Computed values

We ran HSE on the (1 1 0) face of Zr₆N₅ (C2/m, #12) (thickness t = 9.3 Å) and found that its computed band gap is 0.00 eV.
We ran TM on a neutral O vacancy (5-fold site) in Ca6NbO8 (Fm-3m) (30-atom cell) and found that its density of states within about 0.4 eV of the Fermi energy is 0.375 states/eV per atom.
When Ag5In2Sn2 (P-1) is calculated with HISS, the computed band gap is 0.00 eV.
We ran r²SCAN on a (001) surface slab of Pb₃S₂Br₂ (film thickness ~8 Å, plane indexed on the ordered lattice) and found that its ionization potential is 5.65 eV.
We ran optPBE-vdW on the (0 1 0) face of Sc₃Rh (Pnma, #62) (thickness t = 4.2 Å) and found that its density of states within about 0.2 eV of the Fermi energy is 0.934 states/eV per atom.
When Mo-site Pb (PbMo) in MoPt₂ (Cmcm, #63) (1 out of 12) is calculated with r²SCAN+SOC, the density of states within about 0.4 eV of the Fermi energy is 0.589 states/eV per atom.
When Hf2NbPd9 (P4/mmm) is calculated with r²SCAN+SOC, the density of states within about 0.4 eV of the Fermi energy is 0.711 states/eV per atom.
When a neutral O-site vacancy (VO) (site 1 of 2) in tantalum dioxide fluoride (TaO₂F) (Imma, #74) (32-atom host supercell, chemical potentials taken from the elemental phases) is calculated with r²SCAN, the defect formation enthalpy ΔHf is 6.35 eV.